Simulation summary

compound  space group  case  experimental value  functional  remark  result
ScInN2  P4/nmm  -  -  r2SCAN  -  energy of formation -1.04 eV/atom
V2SiO5  I41/amd  uniaxially strained by -1.5% along [001]  -  r2SCAN  without LO-TO splitting  top optical phonon 980 cm-1
LiCd2AlS4  I-42m  -  -  PET-OMat-S+D3(BJ) (machine-learned potential)  -  elastic constant C44 28.17 GPa; Poisson's ratio (Hill average) 0.338; longitudinal speed of sound in a polycrystal 4.625 km/s; transverse speed of sound in a polycrystal 2.287 km/s; elastic Debye temperature 272.5 K
Cd4Hg2STe5  P3m1  under biaxial strain of +1% in the (0001) plane  -  r2SCAN  -  energy relative to the unstrained cell 1.338 meV/atom; mean in-plane stress, positive in tension 0.665 GPa
Ge7STe6  R-3m  -  -  MACE-MPA-0 (machine-learned potential)  -  bulk modulus 51 GPa
MgPb3Se3Te  R3m  -  -  HSE06  -  calculated band gap 1.70 eV
CuAgZnSiSe4  I-4  -  -  PET-OMat-S (machine-learned potential)  -  shear modulus (Hill average) 22.08 GPa; Young's modulus (Hill average) 58.67 GPa; highest zone-centre vibration of the computed cell 379.4 cm⁻¹; energy of mixing from Cu2ZnSiSe4 and Ag2ZnSiSe4 in the I-42m structure 8.911 meV/atom; Poisson's ratio (Hill average) 0.329; longitudinal speed of sound in a polycrystal 4.093 km/s
HfSn2S3Se3  R3  -  -  rVV10  -  volume 25.4 Å³/atom
V4Se3S5  Cm  -  -  vdW-DF2  doubtful: it includes the strain energy of another functional's geometry  energy of formation -0.97 eV/atom
Ni3RhZr8  P422  -  -  r2SCAN  -  density of states within about 0.4 eV of the Fermi level 1.086 states/eV per atom; highest zone-centre vibration of the computed cell 217.0 cm⁻¹; energy of mixing from RhZr2 and NiZr2 in the I4/mcm structure -5.232 meV/atom
In3Ga2AlP6  P-4m2  -  -  r2SCAN  -  energy of formation -0.46 eV/atom
SrMg2AsSb  P3m1  -  -  r2SCANh  -  calculated band gap 1.76 eV
MnRh2Al3  P4/mmm  -  -  HSE06  -  transverse speed of sound in a polycrystal 3.709 km/s; elastic Debye temperature 511.4 K
wurtzite BAs  P63mc  +1% biaxial strain parallel to (10-10), zero out-of-plane strain  -  PET-OMat-S (machine-learned potential)  -  energy relative to the unstrained cell 2.903 meV/atom; mean in-plane stress, positive in tension 3.243 GPa
C5Ge4Si3  P3m1  -  -  r2SCAN+SOC  -  density of states within about 0.4 eV of the Fermi level 0.144 states/eV per atom
VMoS2Se2  P-6m2  -  -  rVV10  -  lowest optical phonon at the zone centre (negative if imaginary) 28.38 cm⁻¹
Zr4RhGa  I422  -  -  HSE12s  -  density of states within about 0.2 eV of the Fermi level 0.630 states/eV per atom
ordered Ba0.5Ca0.5N2  C2  -  -  WC  -  density of states within about 0.2 eV of the Fermi level 0.467 states/eV per atom
Cs2MgI4  I4/mmm  -  -  PBEsol  -  volume 44.7 Å³/atom
Mg4HgSeTe4  Imm2  -  -  LDA  -  hole mass (harmonic mean over directions) 0.317 m_e
Sr3PBr3  Pm-3m  -  -  PBEsol+D3(BJ)-ATM  -  mean electron mass 0.36 m_e
SnGePAs  R3m  -  -  HSE06  -  density of states within about 0.2 eV of the Fermi level 0.316 states/eV per atom; mean Fermi velocity 8.455 10⁵ m/s
NbOClBr2  C2  -  -  HSE06+D3(BJ)  -  lowest optical phonon at the zone centre (negative if imaginary) 41.41 cm⁻¹
Ti5Ga  Cmmm  +1% uniaxial strain along [001]  -  PBEsol  -  volume 16.1 Å³/atom
2H-AgAlO2  -  -  -  PET-OMat-S (machine-learned potential)  -  mean lattice thermal conductivity at 300 K 35.30 W/(m K); lattice thermal conductivity across the c axis at 300 K 37.21 W/(m K); lattice thermal conductivity along the c axis at 300 K 31.49 W/(m K); mean lattice thermal conductivity at 300 K with a single isotope of each element 35.78 W/(m K)
A15 Cr3Si  -  under biaxial strain of -2.4% in the (001) plane  unstrained Cr3Si (A15, Pm-3n): band gap = 0 eV (metallic, no gap)  revTPSS  -  calculated band gap 0.00 eV
Ba2MgAu  P3m1  -  -  rSCAN  doubtful  mean Fermi velocity 2.462 10⁵ m/s
δ-AuSn  P63/mmc  -0.5% uniaxial strain along [11-20]  -  LDA (VWN)  -  density of states within about 0.2 eV of the Fermi level 0.329 states/eV per atom; mean Fermi velocity 11.39 10⁵ m/s
Rb2PdSe2  Immm  -  -  rSCAN  -  calculated band gap 1.08 eV
Ta3W6NbMo2  Immm  -  -  PBEsol  -  lowest optical phonon at the zone centre (negative if imaginary) 129.0 cm⁻¹
Mg2Be3S2Se3  R3m  -  -  PBEsol  -  lowest optical phonon at the zone centre (negative if imaginary) 39.90 cm⁻¹; mean electronic relative permittivity 5.343; long-wavelength refractive index (mean over directions) 2.311; birefringence (extraordinary less ordinary index) -0.009
In2Ga3BP6  Pmm2  -  -  PET-OMat-S (machine-learned potential)  without LO-TO splitting  top optical phonon 586 cm-1